| compound | space group | system | functional | remark | result |
|---|---|---|---|---|---|
| an adatom of Cr on free-standing monolayer 1T-SnS2 | - | - | dielectric-dependent range-separated hybrid r2SCAN | a further charge may be stable | highest stable charge 2 e; lowest stable charge 0.00 e |
| hydroxylated (-111) surface of monoclinic HfO2 with 2.3 terminal OH/nm² and 2.3 bridging OH/nm² | - | loss peak (mostly the O-H stretch of hydrogen-bonded OH bonded to two Hf) in the infrared difference spectrum (after less before, reacting groups only, field normal to the surface, 20 cm-1 line width) of the step O-H* + Si(nPr)Cl3 → O-Si(nPr)Cl2* + HCl, 1.3 nm² per periodic cell | r2SCAN+rVV10 | such values missed their lab check in r2SCAN+rVV10; the product may have lower forms | harmonic wavenumber 3110 cm-1 |
| ordered In0.125Al0.875N | Cm, #8 | In-site Ce, atomically ordered alloy, each species in equilibrium with its pure elemental phase | DFT-HSE06 | a hybrid suits this metal reservoir poorly; not checked against measurements | formation energy with Fermi level in mid gap -1.64 eV; most stable charge with Fermi level in mid gap 1 e; formation energy with Fermi level at valence band top (charge +1) -3.91 eV; formation energy with Fermi level at valence band top (charge 0) -1.28 eV |
| amorphous In2O3 | - | O atom (neighbours In at 2.11 Å (which has 6 O), In at 2.11 Å (6 O), In at 2.27 Å (6 O), In at 2.64 Å (6 O)), defect-free, quenched sample 5 | HSE06 ΔSCF on r2SCAN geometries | not checked against measurements; a learned potential made the glass | core-level O 1s binding-energy shift (relative to its element's mean in the defect-free film) -0.14 eV |
| surface reaction HCOOH* → HCO* + OH* on Rh(211) precovered with 1.7 (EtCp)/nm² | - | slab cell with a surface area of 1.78 nm² | r2SCAN+rVV10//rev-vdW-DF2 | the same calculation in rev-vdW-DF2 missed its lab check on clean surfaces' barriers; the slab's lower magnetic state isn't used | activation barrier from the adsorbed reactant 0.55 eV; reverse activation barrier from the separately adsorbed products 1.22 eV |
| amorphous In-Ga oxide (In:Ga = 3:1) | - | O atom (bonded to 3 In; 3.73 Å from the defect) at interstitial H (charge -1; as H on metal; nearest metals In at 1.8 Å, In at 1.9 Å, Ga at 2.8 Å, In at 3.1 Å and In at 3.4 Å) | DFT-r2SCAN | such values missed their lab check; a learned potential made the glass; usually not the lowest form at this charge | quadrupole coupling C_Q of ¹⁷O 5.26 MHz; field-gradient asymmetry η 0.43 |
| ordered Hf0.5Zr0.5O2 | Pc, #7 | Hf-site Rh, polar orthorhombic phase, Hf and Zr in alternate (001) planes, charge -2, spin 1/2, about C1 symmetry, nucleus: O with 2 Zr at 2.14 to 2.22 Å, 1 Rh at 2.15 Å and 1 Hf at 2.22 Å, 2.15 Å from the atom with the most spin | DFT-HSE06 | - | net p spin on the atom (in its PAW sphere) 0.002 electrons |
| a-In–Ga–Zn–O with cation ratio In:Ga:Zn = 5:1:6 | - | In atom (with a share of the trapped electrons; neighbours O at 2.08, 2.16 and 2.55 Å; nearest metal Zn at 2.50 Å; 3.32 Å from the defect) at an O vacancy holding one H (charge -1; as H on metal; the missing O was bonded to 3 In and 1 Zn; nearest metals Zn at 1.7 Å, In at 1.9 Å, In at 2.7 Å, Zn at 3.1 Å and In at 3.2 Å) | DFT-r2SCAN | a learned potential made the glass; metals trap two of the electrons, and in HSE06 such forms are almost never as stable as charge +1 | gain of s electrons in the atom's sphere (relative to the same atom without the defect) 0.26 |
| OH-terminated m-ZrO2(-111) (4.5 bridging OH nm⁻²) | - | F atom (bonded to C, and to Zr of the surface) of intact adsorbed octafluorocyclobutane, adsorbate coverage of 0.75 per nm² | r2SCAN ΔSCF on r2SCAN+rVV10 geometries | its lab check passed, but had no case like this | core-level F 1s binding energy (from the vacuum level of the adsorbate-free surface, calibrated to one measured line) 693.95 eV |
| reactant complex of the gas-phase abstraction Co(Me-amd)2 + OH → Co(CH3NC(CH3)NCH2)(Me-amd) + H2O | - | triplet; Me-amd: N,N'-dimethylacetamidinate | ωB97X-D3(BJ) (ωB97X-V for some structures) | - | entropy at 298 K and 1 bar relative to the separated reactants -140.6 J/(mol K) |
| Ir(C2H4)2* → Ir(C2H4)* + C2H4* on Ir(100) | - | - | RPBE//rev-vdW-DF2 | a bond is so stretched that an adsorbate may be little more than its pieces | activation barrier from the adsorbed reactant 0.20 eV |
| aqueous-phase rupture of the Si–O linkage by H3PO4 in hafnium silicate modeled as the cluster Si(OH)3-OHf(OH)3 | - | with 3 extra explicit water molecules and 1 M etchant, via an associative route | r2SCAN-D4/SMD//B3LYP-D4 | this method missed its lab check; the change with temperature is unreliable; the metal has fewer neighbors than in many solids, so may react far more easily than its film; the metal may hold too few waters; forms with a further bridge, which can be much lower, were left out | log10 of the Eyring rate per bond in s⁻¹ (80 °C, 1 mol/L of etchant) 1.1; log10 of the Eyring rate per bond in s⁻¹ (160 °C, 1 mol/L of etchant) 3.2 |